Simulation summary

formula & system & theory & remark & result \\
\hline
Sb in place of one Si atom in the top plane of the Si/Ti-terminated TiSi(210) surface & axes b < c < a & r2SCAN+rVV10 on rescaled rev-vdW-DF2 geometries & the same calculation in rev-vdW-DF2 missed its lab check on pure metals & substitution energy of Sb for Si (Sb referenced to gas-phase SbH3 minus 3/2 H2, Si to solid Si) -1.90 eV; E_segr from a like site at 5.0 Å depth to this site (negative if exothermic) -2.44 eV \\
Pt on one top-plane Si site of the Si-terminated C49-TiSi2(021) surface & axes a < c < b & r2SCAN+rVV10 on rescaled rev-vdW-DF2 geometries & the same calculation in rev-vdW-DF2 missed its lab check on pure metals; the real surface would probably be partly covered by its own adatoms & formation energy of substitutional Pt on the Si site (referenced to the elemental solids) -0.09 eV; E_segr from a like site at 5.4 Å depth to this site (negative if exothermic) -0.43 eV \\
Ni(100) (FM state) with F on one Ni site 3.4 Å deep & - & r2SCAN+rVV10 on rescaled rev-vdW-DF2 geometries & the same calculation in rev-vdW-DF2 missed its lab check on pure metals & substitution energy with F referenced to HF(g) − ½ H2(g) and Ni to ferromagnetic bulk Ni 2.88 eV; E_segr from a like site at 5.2 Å depth to this site (negative if exothermic) -0.08 eV \\
Mo(111) slab with a single Sb-for-Mo substitution at 5.2 Å depth & - & RPBE on rescaled rev-vdW-DF2 geometries & the same calculation in rev-vdW-DF2 missed its lab check on pure metals & substitution energy of Sb for Mo (Sb referenced to gas-phase SbH3 minus 3/2 H2, Mo to solid Mo) 0.18 eV \\